DFT results

RPBE//rev-vdW-DF2 predicts that the reaction MoCp(CO)2(NO)* + O* → Mo(CO)2(NO)* + cyclo[CH(O)CHCHCHCH]* on Mo(110) precovered with 11.4 O per nm² (A = 1.75 nm²) (remark: the layer has a lower arrangement that the search missed; the layer rearranges into a higher form than its reference, and a lower one may exist; the path's real top is probably higher; the clean surface's value is doubtful; only an estimate, as no saddle converged; the clean surface's cell may differ in width) has a transition-state destabilization relative to the clean surface, both energies referenced to the gas (positive = less stable) of 3.28 eV. RPBE//rev-vdW-DF2 predicts that the surface reaction SiH₃N(CH₃)₂_ad → SiH₂N(CH₃)₂_ad + H_ad on Si-terminated Mo₃Si(110) in the presence of 5.9 coadsorbed I per nm² (A = 1.35 nm²) (remark: the layer rearranges into a higher form than its reference, and a lower one may exist; getting through the layer probably has a higher barrier; it binds differently on the clean surface) has a transition-state destabilization relative to the clean surface, both energies referenced to the gas (positive = less stable) of 3.34 eV.